We ran Meep, on r2SCAN+rVV10 with the gap of HSE06 on Sn3GeTe4 (R3m) and found that its polarization extinction ratio (PER) of the wire grid at 193 nm is 11.7 dB and its wire-grid polarizer transmittance at 193 nm is 26 %. When Mo3O4 (P63/m, no. 176) is calculated with Meep, on r2SCAN, the polarization extinction ratio (PER) of the wire grid at 193 nm is 20.4 dB and the wire-grid polarizer transmittance at 193 nm is 36 %. We ran Meep, on r2SCAN with the gap of HSE06 on CaDyTiNbO4N2 (Pc) and found that its polarization extinction ratio (PER) of the wire grid at 193 nm is 35.1 dB. When RuCoPS (Pmn21, no. 31) is calculated with Meep, on r2SCAN, the polarization extinction ratio (PER) of the wire grid at 193 nm is 24.6 dB and the wire-grid polarizer transmittance at 193 nm is 30 %. We ran Meep, on r2SCAN with the gap of HSE06 on Rb2Y2Al2OS6 (P-31m) and found that its polarization extinction ratio (PER) of the wire grid at 193 nm is 33.6 dB and its wire-grid polarizer transmittance at 193 nm is 26 %. When Al3Ga2SeI9 (R-3, no. 148) is calculated with Meep, on r2SCAN with the gap of HSE06, the polarization extinction ratio (PER) of the wire grid at 193 nm is 39.6 dB and the wire-grid polarizer transmittance at 193 nm is 27 %. We ran Meep, on r2SCAN with the gap of HSE06 on copper(II) titanate (P-1, no. 2) (gap: HSE06, wavelength: 193, period: 100, width: 30, height: 150) and found that its polarization extinction ratio (PER) of the wire grid at 193 nm is 37.3 dB and its wire-grid polarizer transmittance at 193 nm is 25 %. When 6H-Ru2CaBa3O9 is calculated with Meep, on r2SCAN with the gap of HSE06, the polarization extinction ratio (PER) of the wire grid at 193 nm is 14.9 dB and the wire-grid polarizer transmittance at 193 nm is 40 %. We ran Meep, on r2SCAN with the gap of HSE06 on BiBaO2I (Pnma, no. 62) and found that its polarization extinction ratio (PER) of the wire grid at 193 nm is 39.2 dB and its wire-grid polarizer transmittance at 193 nm is 25 %. When Ge3OF4 (P213, no. 198) is calculated with Meep, on r2SCAN+rVV10 with the gap of HSE06, the polarization extinction ratio (PER) of the wire grid at 193 nm is 33.5 dB and the wire-grid polarizer transmittance at 193 nm is 29 %. We ran Meep, on r2SCAN with the gap of HSE06 on CaSrSbI (R3m, no. 160) and found that its polarization extinction ratio (PER) of the wire grid at 193 nm is 22.4 dB and its wire-grid polarizer transmittance at 193 nm is 27 %. We ran Meep, on r2SCAN+U with the gap of HSE06 on TaCu5O6 (P-1, no. 2) and found that its polarization extinction ratio (PER) of the wire grid at 193 nm is 27.0 dB and its wire-grid polarizer transmittance at 193 nm is 28 %. When Bi2PbO4 (R-3m, no. 166) is calculated with Meep, on r2SCAN with the gap of HSE06, the polarization extinction ratio (PER) of the wire grid at 193 nm is 30.9 dB and the wire-grid polarizer transmittance at 193 nm is 28 %. When Sn2TiMg3N6 (Pmc21, no. 26) is calculated with Meep, on r2SCAN with the gap of HSE06, the polarization extinction ratio (PER) of the wire grid at 193 nm is 36.4 dB and the wire-grid polarizer transmittance at 193 nm is 26 %. We ran Meep, on r2SCAN+U with the gap of HSE06 on Ta7Cu3O19 (P63/m, no. 176) and found that its polarization extinction ratio (PER) of the wire grid at 193 nm is 36.2 dB and its wire-grid polarizer transmittance at 193 nm is 26 %. We ran Meep, on r2SCAN with the gap of HSE06 on Fe2AgSe3 (Pnma, no. 62) and found that its polarization extinction ratio (PER) of the wire grid at 193 nm is 35.3 dB and its wire-grid polarizer transmittance at 193 nm is 30 %.